DFT results

| Compound | Symmetry | Case | Functional | Result | experiment |
|---|---|---|---|---|---|
| ScReC2 | P6_3/mmc | - | DFT-r2SCAN | magnetization M 0.0 μB per atom | - |
| Pd2ZnAl | P4/mmm | - | DFT-r2SCAN | mean atomic volume 14 Å³ per atom | - |
| BaAg2TiS4 | I-42m | - | r²SCAN+rVV10 | calculated minimum vertical gap between the valence and conduction bands 0.69 eV | - |
| Hf2Ge2Te5Se | Cm | - | r²SCAN+rVV10 | D_calc 6.81 g/cc; energy above the convex hull of competing phases 28 meV/atom; cohesive energy E_c 4.34 eV/atom | - |
| BeZrN2 | P3m1 | - | DFT-r2SCAN | average electron effective mass 0.78 mₑ | - |
| antifluorite Li2S | Fm-3m | - | DFT-r2SCAN | D_calc 1.65 g/cc; energy above the convex hull of competing phases -791 meV/atom | density = 1.63 g/cm³ (fluorite, X-ray) |
| CsTaMoO6 | Imma | nonmagnetic calculation | DFT-r2SCAN | D_calc 6.00 g/cc; cohesive energy E_c 6.07 eV/atom | - |
| LiSrP | P4/nmm | start: r²SCAN | GW (G0W0 from r²SCAN) | calculated bandgap energy 1.9 eV | - |
| cubic nickel diphosphide | Pa-3 | - | r²SCAN+rVV10 | magnetization M 0.0 μB per atom | - |
| K2In2SiS4 | P2_1 | - | r²SCAN with independent particles and HSE06's gap, at 589 nm | birefringence at 589 nm (if below the direct band gap) 0.288; real part of the refractive index at 589 nm (provided the direct gap exceeds the photon energy) 2.58 | - |
| NbV2 | Fd-3m | - | DFT-r2SCAN | electron-phonon resistivity at 300 K 100 μΩ cm | - |
| B3PS2 | R3m | - | DFT-HSE06 | magnetization M 0.0 μB per atom | - |